Calculated properties

- an extra K atom in amorphous CaMgSi2O6, Fermi level at mid-gap: r²SCAN+rVV10 on r²SCAN geometries (remark: not checked against measurements; a learned potential made the glass) lowest-energy charge state 1 e
- one Cd atom dissolved in the fluorosilicate dielectric (SiOF) with 7% F, EF = Eg/2 above the VBM: PBEsol on r²SCAN geometries (remark: not checked against measurements; the glass is a bond-switching model; no lower charge was tried) lowest-energy charge state 0.00 e